First-principles data

In₃Al₂N₃Sb₂ in R3m
functional: DFT-PBEsol
E_f: -0.06 eV per atom

SrAlGa₄ in P6/mmm
functional: DFT-r2SCAN
E_f: -0.27 eV per atom

PbCdSSe in R3m
functional: DFT-PBEsol
E_f: -0.52 eV per atom

MnNi2 in C2/m
functional: DFT-r2SCAN
remark: not the ground state
E_f: -0.19 eV per atom